Formula, Space group, Case, Functional, Remark, Result
gaseous ZrOBr, -, name: bromooxozirconium, ωB97M-V//ωB97X-D3(BJ), spin-contaminated, energy change of the anion on relaxation from the neutral geometry -0.06 eV
silver at the [1-10] tilt Σ11 (332) symmetric coincidence-site-lattice grain boundary in FCC Cu, -, "most open Cu substitutional site, solute coverage 1/1.20 nm⁻²", r2SCAN, this method missed its lab check, E_seg relative to a substitutional site in bulk Cu (negative if bound) -0.47 eV
Si, -, "(V_Si–F_i) defect complex, charge 0, spin 1/2, about Cs symmetry, nucleus: Si with 4 Si at 2.34 to 2.37 Å, 6.06 Å from the atom with the most spin, mean of 2 alike", PBEsol on HSE06 geometries, the isotropic part lacks core polarization, isotropic hyperfine constant a(²⁹Si) -12.9 MHz; ²⁹Si anisotropic hyperfine parameter b (with A∥ = a + 2b) -2.56 MHz
Sb substituting for one W atom at a depth of 3.1 Å in Si-terminated tetragonal WSi2(112), -, -, RPBE on rescaled rev-vdW-DF2 geometries, "the same calculation in rev-vdW-DF2 missed its lab check on pure metals; metastable, as a structure with a displaced host atom lies over 1 eV lower", "ΔE_sub (Sb from SbH3(g) − 3/2 H2(g), W to W(s)) 3.13 eV; segregation energy relative to the equivalent site 5.1 Å below the surface (negative if this site is favored) -0.98 eV"
isolated neutral Hf–Os atom pair, -, "positive sign corresponds to δ+ on Os, lowest electronic state obtained", scalar-relativistic r2SCAN, -, net electric dipole at a pair distance of 1.6 Å -1.86 D; net electric dipole at a pair distance of 1.8 Å -2.25 D; net electric dipole at a pair distance of 2 Å -2.71 D
an isolated pair of neutral H and Rb atoms, -, "lowest electronic state found, relative to the separate atoms", scalar-relativistic CCSD(T), not checked against measurements, pair potential V(r) at r = 0.6 Å 62.74 eV; pair potential V(r) at r = 0.8 Å 25.82 eV; pair potential V(r) at r = 0.9 Å 17.44 eV; pair potential V(r) at r = 1 Å 12.11 eV; pair potential V(r) at r = 1.1 Å 8.393 eV; pair potential V(r) at r = 1.2 Å 5.772 eV
(101) surface of α-cristobalite SiO2 with 4.9 Q³ silanols/nm², -, "loss peak (mostly the O-H stretch of weakly hydrogen-bonded OH bonded to Si) in the infrared difference spectrum (after less before, reacting groups only, field normal to the surface, 20 cm-1 line width) of the step O-H* + Hf(OMe)4 → O-Hf(OMe)3* + MeOH, cell area 1.6 nm²", r2SCAN+rVV10, not checked against measurements; the product may have lower forms, "IR band strength lost per cell, taken as that of one line with the same peak amplitude 50 km/mol"
polar orthorhombic (Pca21) Hf0.5Zr0.5O2 with In on 12.5% of the cation sites and compensating vacancies on 3.12% of the O sites, -, "stress-free, one quasi-random Hf14Zr14In4O62 cell, single domain, axis 1 the long one and 3 along the polarization as counted from fluorite", LDA, not checked against measurements; the polar phase is strongly distorted, C44 64 GPa; C55 55 GPa; C66 91 GPa
hydroxylated monoclinic HfO2(001) with a bridging OH coverage of 7.6 per nm², -, "etch step *Hf + *OH + HCl(g) + H2O(g) → *Hf-Cl + H2O(g) + H2O(g) (HCl turning OH into H2O, with H2O as the proton's relay), 1.06 nm² surface cell", r2SCAN+rVV10, -, "ΔE_ZPE for the reaction, from isolated reactants to isolated products 0.04 eV"
Ir(acac)3 adsorbed on Ir(111) precovered with 15.5 Si per nm², -, "1.61 nm² cell, acac: acetylacetonate", RPBE//rev-vdW-DF2, the same calculation in rev-vdW-DF2 missed its lab check on clean surfaces, E_ads (negative if bound) 0.25 eV
"Ni(CH2CHCH2)_ad → Ni(CH2CCH2)_ad + H_ad on δ-Ni2Si (100) (Ni-terminated, axes b < a < c)", -, -, rev-vdW-DF2, "the barrier may be too low, as DFT didn't follow the whole path", "C-H separation at the saddle point for the dissociating bond 2.46 Å; abs(ν_imag) at the TS, rigid slab 270 cm^-1; net atomic Bader charges summed over the adsorbate in the transition state -0.45 e; E_ZPE(TS) − E_ZPE(IS) -0.17 eV"
bare α-Al2O3(1-102), -, "recoil ejection of O from the surface, single trajectory, topmost O bonded to 3 Al atoms of the slab and given 11.69 eV of kinetic energy along the outward normal, 1.22 nm² supercell, T = 0 K", r2SCAN molecular dynamics, -, change in potential energy ΔU at t = 4.62 fs 1.37 eV; change in potential energy ΔU at t = 9.76 fs 3.92 eV; change in potential energy ΔU at t = 14.81 fs 5.89 eV; change in potential energy ΔU at t = 22.38 fs 7.71 eV; change in potential energy ΔU at t = 32.19 fs 9.04 eV; change in potential energy ΔU at t = 44.05 fs 9.67 eV
β-Si3N4, -, "V_N, charge -2, spin 1/2, on the N site with 3 Si at a mean 1.74 Å, about Cs symmetry, nucleus: Si with 4 N at 1.70 to 1.75 Å, 3.23 Å from the atom with the most spin", DD-PBE0 on HSE06 geometries, -, Voronoi atomic spin population ρ 0.018 electrons
a-In–Ga–Zn–O with cation ratio In:Ga:Zn = 2:1:3, -, "O atom (bonded to 4 Zn; 3.08 Å from the defect) at an O vacancy (charge +2; the missing O was bonded to 2 In, 1 Ga and 1 Zn; nearest metals In at 2.4 Å, In at 2.5 Å, Zn at 2.6 Å, Ga at 2.8 Å and Zn at 2.9 Å)", LAK on r2SCAN geometries, such values missed their lab check; a learned potential made the glass, C_Q (e²qQ/h) of ¹⁷O 2.29 MHz
ordered Hf0.5Zr0.5O2, P21, "Cr_Zr, alloy with an ordered atomic arrangement", HSE06, less sure for a partly filled d or f shell; the host's gap may be too narrow; this method missed its lab check, (2+/+) level relative to the valence band maximum 0.33 eV; (2+/+) level's depth below the conduction band minimum 5.42 eV; (+/0) level relative to the valence band maximum 1.06 eV; (+/0) level's depth below the conduction band minimum 4.69 eV; (0/−) level relative to the valence band maximum 1.65 eV; (0/−) level's depth below the conduction band minimum 4.09 eV
tetragonal P42/nmc ZrO2 with Pb substituting 6.25% of the cation sites and charge-compensating vacancies on 3.12% of the O sites, -, "relaxed lattice parameters and positions (zero stress), one Zr30Pb2O62 SQS, no configurational averaging", PBEsol, "not checked against measurements; the tetragonal cell is distorted, and is tetragonal only on average", average ion-clamped dielectric constant ε_∞ 5.67
RuO4 on a free-standing MoS2 monolayer, -, "adsorbed as the whole molecule, 0.72 per square nanometre", RPA+rSE@PBEsol//r2SCAN+rVV10, not checked against measurements, adsorption energy E_ads (negative = exothermic) -0.34 eV
isolated neutral B–As atom pair, -, "lowest state found, φ defined by V(r) = (Z_1Z_2e²/4πε_0r)φ(r)", scalar-relativistic r2SCAN, not checked against measurements, Coulomb screening factor for atoms 0.8 Å apart 0.0248; Coulomb screening factor for atoms 0.9 Å apart 0.0176; Coulomb screening factor for atoms 1 Å apart 0.0123; Coulomb screening factor for atoms 1.1 Å apart 0.00804; Coulomb screening factor for atoms 1.2 Å apart 0.00476; Coulomb screening factor for atoms 1.3 Å apart 0.00231
amorphous InGaZnO4 quenched at 270 K/ps, -, "In atom (bonded to 5 O; 2.02 Å from the defect) at an O vacancy (charge +2; the missing O was bonded to 2 In and 1 Zn; nearest metals Zn at 2.0 Å, In at 2.0 Å, In at 2.6 Å, Ga at 3.1 Å and Ga at 3.2 Å)", LAK on r2SCAN geometries, "such values missed their lab check, which had only other elements; a learned potential made the glass; the sign means little, as η is near 1", ¹¹⁵In quadrupolar coupling constant C_Q 129 MHz
one Pb atom on free-standing monolayer 1H-WS2 with a vacancy of one W and three of its S neighbours (cut from the upper face), -, -, r2SCAN+rVV10, not checked against measurements; leaving the opening costs more, "activation energy for passing through the sheet from above, starting from the landing site 1.71 eV; penetration barrier from below, relative to the landing site 1.89 eV"
free-standing 2H-MoTe2 monolayer with an adsorbed Na atom, -, -, HSE06, a charge is only barely stable, q at E_F = E_VBM + E_g/2 1 e; q_max (stable charge states) 1 e; minimum stable defect charge q_min -1 e
third activated complex formed as the OH⁻ ion breaks the Si–N bond of Si(NH2)3-NHSi(NH2)3 (a cluster mimicking silicon nitride) in aqueous solution, -, "3 further explicit waters, etchant at 1 mol/L, associative path; at this point: H transfer", ωB97M-V/SMD//B3LYP-D4, -, Wiberg index of the scissile Si–N bond to the leaving group 0.53; IAO charge on the central Si atom 1.71 e; leaving-nitrogen IAO charge -1.05 e
gas-phase reaction InH2(OMe) → InH3 + HCHO, -, -, ωB97M(2)//PBE0-D3(BJ), not checked against measurements, ΔrH(298 K) 122.0 kJ/mol
gas-phase reaction Ir(allyl)(chd) + H2 → IrH(chd) + propene, -, "chd: 1,3-cyclohexadiene", ωB97M(2)//PBE0-D3(BJ), not checked against measurements, ΔrH(298 K) 115.5 kJ/mol